Q: What does hybrid DFT (HSE06) give for VCoGe2 (P4/nmm)?
A: The ΔEf is -0.03 eV per atom.

Q: What does rVV10 give for Hf3Zr3FeSe2 (P-62m) ((1,1) superlattice)?
A: The density of states N(E) averaged over approximately EF ± 0.4 eV is 0.791 states/eV per atom.

Task: estimate the SCAN+rVV10 result for TiSnO4 (P2/c) ((1,1) superlattice).
Answer: calculated bandgap energy 3.14 eV

Task: estimate the DFT-PBEsol result for YScC3N6 (Cm) ((1,1) superlattice) (remark: doubtful).
Answer: hole conductivity effective mass (directional harmonic mean) 1.288 m_e

Q: What does DFT (LDA) give for α-ZrSi (Pnma)?
A: The density of states N(E) averaged over approximately EF ± 0.4 eV is 0.325 states/eV per atom.

Q: What does HSEsol give for HfTiW4N2 (P21/m) ((2,2) superlattice)?
A: The V/N is 13.1 Å³ per atom.

Task: estimate the HSEsol result for IrPtSi2 (Pmc21) ((3,3) superlattice).
Answer: calculated bandgap energy 0.00 eV

Q: What does MACE-MPA-0+D3(BJ) (machine-learned potential) give for Ba2OTe (P4/nmm)?
A: The ΔEf is -2.28 eV per atom.

When CsBiS2 (γ) is measured, the band gap is 1.1 eV.
Task: estimate the RS-DDH result for CsBiS2 (R3m).
Answer: calculated bandgap energy 2.02 eV

Task: estimate the HISS result for Y3Sc3Zn2N2 (R-3m) ((2,2) superlattice).
Answer: density of states N(E) averaged over approximately EF ± 0.4 eV 0.312 states/eV per atom

Q: What does DFT-PBEsol give for Ge2AsP (Aem2) (2 + 2 superlattice)?
A: The ΔEf is 0.00 eV per atom.

Q: What does rev-vdW-DF2 give for a sheet of InSb2Te4 (two layers, turned 180°, Te over a deeper Te) (remark: doubtful)?
A: The density of states N(E) averaged over approximately EF ± 0.2 eV is 0.501 states/eV per atom.

Task: estimate the DFT (LDA) result for a freestanding sheet of TaNbCSe2 (bilayer, 0° twist, Se atop Se) (remark: doubtful).
Answer: vacuum work function 5.28 eV

Task: estimate the revM11 result for NaLiSc2S4 (P3m1) ((2,2) superlattice).
Answer: optical absorption threshold at 10 per micron 8.820 eV, R(589 nm) 9.994 %, RI at 589 nm 1.925, optical constant k at λ = 589 nm 0.000, RI at 193 nm 2.175 and optical constant k at λ = 193 nm 0.000

Task: estimate the DFT (r2SCAN) result for MgSnO3 (Cmcm).
Answer: median ħω of optical transitions 9.893 eV

Q: What does PET-OMat-S (machine-learned potential) give for MgZnSi (P42/mmc) ((1,1) superlattice)?
A: The V/N is 19.5 Å³ per atom.